Computed values

Sr-Ag-Ga compound SrAg$_{2}$Ga [P6$_{3}$/mmc, hexagonal] | r2SCAN meta-GGA | plasma frequency 5.85 eV | v$_{F}$,rms 8.41 ×10⁵ m/s | resistivity–mean free path product (ρλ) 13.0 ×10⁻¹⁶ Ω m² | minimum plasma frequency 3.05 eV | maximum plasma energy ħω_p 6.84 eV | electrical resistivity times electron mean free path (ρ·λ) for transport along the best axis 9.99 ×10⁻¹⁶ Ω m²
CaYCo2Si4 [Amm2] | r2SCAN meta-GGA | plasma frequency 4.33 eV | v$_{F}$,rms 4.76 ×10⁵ m/s | resistivity–mean free path product (ρλ) 13.3 ×10⁻¹⁶ Ω m² | minimum plasma frequency 2.59 eV | maximum plasma energy ħω_p 5.24 eV | electrical resistivity times electron mean free path (ρ·λ) for transport along the best axis 9.00 ×10⁻¹⁶ Ω m²
Ba-Sr-Al compound BaSrAl [Cmcm, orthorhombic] | r2SCAN meta-GGA | plasma frequency 1.86 eV | v$_{F}$,rms 2.53 ×10⁵ m/s | resistivity–mean free path product (ρλ) 40.8 ×10⁻¹⁶ Ω m² | minimum plasma frequency 1.25 eV | maximum plasma energy ħω_p 2.48 eV | electrical resistivity times electron mean free path (ρ·λ) for transport along the best axis 24.6 ×10⁻¹⁶ Ω m²
SrCo2Si2 [Cmcm] | r2SCAN meta-GGA | plasma frequency 0.48 eV | v$_{F}$,rms 1.73 ×10⁵ m/s | resistivity–mean free path product (ρλ) 412 ×10⁻¹⁶ Ω m² | minimum plasma frequency 0.39 eV | maximum plasma energy ħω_p 0.58 eV | electrical resistivity times electron mean free path (ρ·λ) for transport along the best axis 265 ×10⁻¹⁶ Ω m²
Y-Pd-Ga compound Y$_{3}$Pd$_{7}$Ga$_{4}$ [C2/m, monoclinic] | r2SCAN meta-GGA | plasma frequency 3.22 eV | v$_{F}$,rms 4.17 ×10⁵ m/s | resistivity–mean free path product (ρλ) 22.5 ×10⁻¹⁶ Ω m² | minimum plasma frequency 2.69 eV | maximum plasma energy ħω_p 3.93 eV | electrical resistivity times electron mean free path (ρ·λ) for transport along the best axis 16.0 ×10⁻¹⁶ Ω m²
Zr$_{2}$Ni$_{3}$RhSi$_{4}$ (zirconium nickel rhodium silicide) [P$\bar{4}$m2, tetragonal] | r2SCAN meta-GGA | plasma frequency 2.99 eV | v$_{F}$,rms 4.32 ×10⁵ m/s | resistivity–mean free path product (ρλ) 25.7 ×10⁻¹⁶ Ω m² | minimum plasma frequency 2.54 eV | maximum plasma energy ħω_p 3.19 eV | electrical resistivity times electron mean free path (ρ·λ) for transport along the best axis 22.9 ×10⁻¹⁶ Ω m²
WCrMn$_{2}$Fe$_{2}$Al$_{2}$ [P$\bar{4}$m2, tetragonal] | r2SCAN meta-GGA | plasma frequency 2.64 eV | v$_{F}$,rms 2.06 ×10⁵ m/s | resistivity–mean free path product (ρλ) 15.9 ×10⁻¹⁶ Ω m² | minimum plasma frequency 1.32 eV | maximum plasma energy ħω_p 3.10 eV | electrical resistivity times electron mean free path (ρ·λ) for transport along the best axis 11.9 ×10⁻¹⁶ Ω m²
Au-Zn-In compound Au$_{5}$Zn$_{4}$In [P4/mmm, tetragonal] | r2SCAN meta-GGA | plasma frequency 7.97 eV | v$_{F}$,rms 13.1 ×10⁵ m/s | resistivity–mean free path product (ρλ) 10.5 ×10⁻¹⁶ Ω m² | minimum plasma frequency 7.40 eV | maximum plasma energy ħω_p 8.24 eV | electrical resistivity times electron mean free path (ρ·λ) for transport along the best axis 10.0 ×10⁻¹⁶ Ω m²
Ca-La-Au compound CaLaAu$_{2}$ [Fm$\bar{3}$m, cubic] | r2SCAN meta-GGA | plasma frequency 5.17 eV | v$_{F}$,rms 6.15 ×10⁵ m/s | resistivity–mean free path product (ρλ) 11.7 ×10⁻¹⁶ Ω m²
La-Sc-Zn compound LaScZn$_{2}$ [P4/mmm, tetragonal] | r2SCAN meta-GGA | plasma frequency 3.64 eV | v$_{F}$,rms 3.76 ×10⁵ m/s | resistivity–mean free path product (ρλ) 15.8 ×10⁻¹⁶ Ω m² | minimum plasma frequency 3.01 eV | maximum plasma energy ħω_p 3.92 eV | electrical resistivity times electron mean free path (ρ·λ) for transport along the best axis 13.6 ×10⁻¹⁶ Ω m²
Zr-Rh-Cu compound Zr$_{4}$RhCu [P4/mmm, tetragonal] | r2SCAN meta-GGA | plasma frequency 3.62 eV | v$_{F}$,rms 4.07 ×10⁵ m/s | resistivity–mean free path product (ρλ) 16.1 ×10⁻¹⁶ Ω m² | minimum plasma frequency 2.77 eV | maximum plasma energy ħω_p 3.97 eV | electrical resistivity times electron mean free path (ρ·λ) for transport along the best axis 13.3 ×10⁻¹⁶ Ω m²
LaAg4Zn2 [I4/mmm] | r2SCAN meta-GGA | plasma frequency 4.89 eV | v$_{F}$,rms 6.02 ×10⁵ m/s | resistivity–mean free path product (ρλ) 13.3 ×10⁻¹⁶ Ω m² | minimum plasma frequency 4.74 eV | maximum plasma energy ħω_p 5.19 eV | electrical resistivity times electron mean free path (ρ·λ) for transport along the best axis 11.2 ×10⁻¹⁶ Ω m²
La-Rh-Pd compound La$_{4}$RhPd$_{2}$ [Cm, monoclinic] | r2SCAN meta-GGA | plasma frequency 2.59 eV | v$_{F}$,rms 3.12 ×10⁵ m/s | resistivity–mean free path product (ρλ) 25.1 ×10⁻¹⁶ Ω m² | minimum plasma frequency 2.48 eV | maximum plasma energy ħω_p 2.65 eV | electrical resistivity times electron mean free path (ρ·λ) for transport along the best axis 24.1 ×10⁻¹⁶ Ω m²
La3N2 [R-3m] | r²SCAN+rVV10 | plasma frequency 3.20 eV | v$_{F}$,rms 3.78 ×10⁵ m/s | resistivity–mean free path product (ρλ) 19.2 ×10⁻¹⁶ Ω m² | minimum plasma frequency 2.52 eV | maximum plasma energy ħω_p 3.49 eV | electrical resistivity times electron mean free path (ρ·λ) for transport along the best axis 16.5 ×10⁻¹⁶ Ω m²
CuReCl6 [C2/m] | r²SCAN+rVV10 | plasma frequency 0.66 eV | v$_{F}$,rms 1.32 ×10⁵ m/s | resistivity–mean free path product (ρλ) 159 ×10⁻¹⁶ Ω m² | minimum plasma frequency 0.43 eV | maximum plasma energy ħω_p 0.91 eV | electrical resistivity times electron mean free path (ρ·λ) for transport along the best axis 91.1 ×10⁻¹⁶ Ω m²
Rh-Zn-In compound Rh$_{2}$ZnIn [P4/mmm, tetragonal] | r2SCAN meta-GGA | plasma frequency 5.37 eV | v$_{F}$,rms 7.21 ×10⁵ m/s | resistivity–mean free path product (ρλ) 13.4 ×10⁻¹⁶ Ω m² | minimum plasma frequency 4.89 eV | maximum plasma energy ħω_p 5.60 eV | electrical resistivity times electron mean free path (ρ·λ) for transport along the best axis 12.4 ×10⁻¹⁶ Ω m²
Ba-Pt-Au compound Ba$_{2}$PtAu$_{2}$ [C2/m, monoclinic] | r2SCAN meta-GGA | plasma frequency 2.76 eV | v$_{F}$,rms 4.75 ×10⁵ m/s | resistivity–mean free path product (ρλ) 32.3 ×10⁻¹⁶ Ω m² | minimum plasma frequency 2.34 eV | maximum plasma energy ħω_p 3.34 eV | electrical resistivity times electron mean free path (ρ·λ) for transport along the best axis 22.7 ×10⁻¹⁶ Ω m²
Ta-Fe-Ni-Pt compound TaFeNiPt [Pmmm, orthorhombic] | r2SCAN meta-GGA | plasma frequency 3.37 eV | v$_{F}$,rms 2.87 ×10⁵ m/s | resistivity–mean free path product (ρλ) 13.4 ×10⁻¹⁶ Ω m² | minimum plasma frequency 2.37 eV | maximum plasma energy ħω_p 4.15 eV | electrical resistivity times electron mean free path (ρ·λ) for transport along the best axis 9.17 ×10⁻¹⁶ Ω m²
Ca$_{3}$CuIn$_{3}$Si$_{2}$ (calcium copper indium silicide) [P$\bar{6}$2m, hexagonal] | r2SCAN meta-GGA | plasma frequency 3.03 eV | v$_{F}$,rms 6.52 ×10⁵ m/s | resistivity–mean free path product (ρλ) 36.0 ×10⁻¹⁶ Ω m² | minimum plasma frequency 2.94 eV | maximum plasma energy ħω_p 3.20 eV | electrical resistivity times electron mean free path (ρ·λ) for transport along the best axis 30.0 ×10⁻¹⁶ Ω m²
HfZrC (hafnium zirconium carbide) [C2/m, monoclinic] | r2SCAN meta-GGA | plasma frequency 3.40 eV | v$_{F}$,rms 3.48 ×10⁵ m/s | resistivity–mean free path product (ρλ) 16.6 ×10⁻¹⁶ Ω m² | minimum plasma frequency 2.46 eV | maximum plasma energy ħω_p 4.07 eV | electrical resistivity times electron mean free path (ρ·λ) for transport along the best axis 12.2 ×10⁻¹⁶ Ω m²
Hf-Pd compound Hf$_{2}$Pd [Fd$\bar{3}$m, cubic] | r2SCAN meta-GGA | plasma frequency 1.83 eV | v$_{F}$,rms 1.49 ×10⁵ m/s | resistivity–mean free path product (ρλ) 24.3 ×10⁻¹⁶ Ω m²
TbMo6S8 [R-3] | r2SCAN meta-GGA | plasma frequency 1.48 eV | v$_{F}$,rms 2.04 ×10⁵ m/s | resistivity–mean free path product (ρλ) 47.1 ×10⁻¹⁶ Ω m² | minimum plasma frequency 1.04 eV | maximum plasma energy ħω_p 2.10 eV | electrical resistivity times electron mean free path (ρ·λ) for transport along the best axis 23.2 ×10⁻¹⁶ Ω m²
Sc-Mg-Zr compound Sc$_{4}$MgZr [C2/m, monoclinic] | r2SCAN meta-GGA | plasma frequency 1.71 eV | v$_{F}$,rms 1.64 ×10⁵ m/s | resistivity–mean free path product (ρλ) 29.7 ×10⁻¹⁶ Ω m² | minimum plasma frequency 1.55 eV | maximum plasma energy ħω_p 1.90 eV | electrical resistivity times electron mean free path (ρ·λ) for transport along the best axis 25.0 ×10⁻¹⁶ Ω m²
Zr-Cu-Zn compound Zr$_{3}$Cu$_{4}$Zn$_{4}$ [C2/m, monoclinic] | r2SCAN meta-GGA | plasma frequency 3.10 eV | v$_{F}$,rms 2.96 ×10⁵ m/s | resistivity–mean free path product (ρλ) 16.4 ×10⁻¹⁶ Ω m² | minimum plasma frequency 2.56 eV | maximum plasma energy ħω_p 3.35 eV | electrical resistivity times electron mean free path (ρ·λ) for transport along the best axis 13.6 ×10⁻¹⁶ Ω m²